DFT results

We ran G0W0 with spin-orbit coupling on monoclinic LuNa3Sb2F12 (Pc) and found that its computed VBM–CBM gap is 7.7 eV.
We ran HSE06 hybrid DFT on rhombohedral HfRb2Se3 (R-3) and found that its computed VBM–CBM gap is 2.9 eV.
When rhombohedral Nb2AgNaO6 (R3) is calculated with GW (G₀W₀@r2SCAN), the computed VBM–CBM gap is 3.8 eV.
When Li2CN2 (R-3m) is calculated with DD-r2SCANH, the computed VBM–CBM gap is 6.9 eV.
When CsCuCl2 (I-4m2) is calculated with r2SCAN+rVV10, the computed VBM–CBM gap is 2.5 eV.
We ran HSE06 hybrid DFT on orthorhombic NiK2Te (Cmcm) and found that its computed VBM–CBM gap is 0.9 eV.
We ran GW (G₀W₀@r2SCAN) on TlZnMoO4(OH) (Pnma) (start: r²SCAN) and found that its computed VBM–CBM gap is 4.9 eV.
When Hg3ZnTe4 (I-42m) is calculated with HSE06 hybrid DFT, the computed VBM–CBM gap is 0.0 eV.
We ran G0W0 with spin-orbit coupling on monoclinic Pb2Na2O3 (C2/m) and found that its computed VBM–CBM gap is 3.9 eV.
We ran HSE06 hybrid DFT on orthorhombic CuC6N4H8 (Fdd2) and found that its computed VBM–CBM gap is 4.2 eV.
We ran HSE06 hybrid DFT on monoclinic LiO2 (C2/m) and found that its computed VBM–CBM gap is 2.1 eV.
When tetragonal RuNb2H2 (I4/mmm) is calculated with DFT (PBE), the computed VBM–CBM gap is 0.0 eV.
When rhombohedral InRbBr3 (R-3) is calculated with HSE06 hybrid DFT, the computed VBM–CBM gap is 1.8 eV.
When LaCuAsI (P-3m1) is calculated with r2SCAN meta-GGA, the computed VBM–CBM gap is 1.0 eV.
We ran DFT-LDA on rhombohedral WMgCa2O6 (R3) and found that its computed VBM–CBM gap is 3.5 eV.
We ran r2SCAN meta-GGA on B2 CoAl (Pm-3m) and found that its computed VBM–CBM gap is 0.0 eV. Measurements on it find a band gap of 0 eV (metallic, no gap).
When LuNiSn4 (Cmcm) is calculated with r2SCAN meta-GGA, the computed VBM–CBM gap is 0.0 eV.
We ran HSE06 hybrid DFT on anti-Ruddlesden–Popper Ca4As2O and found that its computed VBM–CBM gap is 2.0 eV.
When tetragonal AlNa2BS4 (I-4) is calculated with HSE06 hybrid DFT, the computed VBM–CBM gap is 4.8 eV.
When double perovskite Ba2YBiO6 (Fm-3m) is calculated with HSE06 hybrid DFT, the computed VBM–CBM gap is 4.0 eV.
When PdTeO3 (C2/m) is calculated with HSE06 hybrid DFT, the computed VBM–CBM gap is 1.8 eV.
We ran HSE06 hybrid DFT on Pb2(SeO3)F2 (Cm) and found that its computed VBM–CBM gap is 3.9 eV.
We ran r2SCAN+rVV10 on CuBr2 (C2/m) and found that its computed VBM–CBM gap is 0.7 eV.
When tetragonal KIBr2Cl2 (I4cm) is calculated with DD-r2SCANH with spin-orbit coupling, the computed VBM–CBM gap is 3.6 eV.